rMS-RPBEl gives In2Se (P-3m1) (remark: doubtful: it includes the strain energy of another functional's geometry) an E<sub>form</sub> of -0.23 eV atom⁻¹.
SevenNet-0 (machine-learned potential) gives BaCa3Co2Na2N2 (Fmmm) an E<sub>form</sub> of -0.16 eV atom⁻¹.
PET-MAD-S 1.6 (machine-learned potential) predicts that a 2D form of trigonal TaSeTe (P3m1, trigonal) (layer number N = 1) (remark: doubtful: it includes the strain energy of another functional's geometry) has an E<sub>form</sub> of -0.63 eV atom⁻¹.
RPA@r2SCAN gives tetragonal ordered Al<sub>2</sub>Sn<sub>0.5</sub>Si<sub>0.5</sub>Se (I-4, tetragonal) an E<sub>form</sub> of -0.40 eV atom⁻¹.
r2SCAN meta-GGA gives orthorhombic Rh<sub>3</sub>Cu<sub>3</sub>Ag (Cmcm, orthorhombic) an E<sub>form</sub> of 0.11 eV atom⁻¹.
SevenNet-l3i5 (machine-learned potential) predicts that tetragonal SrPb<sub>2</sub>SnO (P4/mmm, tetragonal) has an E<sub>form</sub> of -0.79 eV atom⁻¹.
SevenNet-l3i5 (machine-learned potential) gives hexagonal IrCo<sub>2</sub> (P-6m2, hexagonal) (remark: not the ground state) an E<sub>form</sub> of 0.05 eV atom⁻¹.
r2SCAN+D3(BJ)-ATM+SOC predicts that monoclinic BiSb<sub>5</sub>Se<sub>6</sub>Te<sub>3</sub> (Cm, monoclinic) (remark: doubtful: it includes the strain energy of another functional's geometry) has an E<sub>form</sub> of -0.19 eV atom⁻¹.
r2SCAN meta-GGA predicts that monoclinic ordered Co<sub>2</sub>AlSi<sub>0.5</sub>Ge<sub>1.5</sub> (Cm, monoclinic) has an E<sub>form</sub> of -0.27 eV atom⁻¹.
optB88-vdW predicts that monoclinic MgYRh<sub>2</sub>SnSi (C2/m, monoclinic) (remark: doubtful: it includes the strain energy of another functional's geometry) has an E<sub>form</sub> of -0.56 eV atom⁻¹.
r2SCAN+rVV10 gives CaBSi (P-6m2) (remark: doubtful: it includes the strain energy of another functional's geometry) an E<sub>form</sub> of -0.44 eV atom⁻¹.
HSE06 hybrid DFT predicts that monoclinic MgGe<sub>2</sub>O<sub>5</sub> (C2/c, monoclinic) has an E<sub>form</sub> of -2.04 eV atom⁻¹.
SG4 predicts that monoclinic TaPbSeS (C2/m, monoclinic) (remark: doubtful: it includes the strain energy of another functional's geometry) has an E<sub>form</sub> of -0.78 eV atom⁻¹.
r2SCAN meta-GGA predicts that monoclinic ZnCdHg<sub>4</sub>S<sub>2</sub>Se<sub>4</sub> (Cm, monoclinic) has an E<sub>form</sub> of -0.46 eV atom⁻¹.
HSE06 hybrid DFT predicts that CuInTe2 (I-42d) has an E<sub>form</sub> of -0.43 eV atom⁻¹. When it is measured, the formation enthalpy is -107.1 kJ/mol.
r2SCAN meta-GGA gives Ta8BP3 (P422) an E<sub>form</sub> of -0.65 eV atom⁻¹.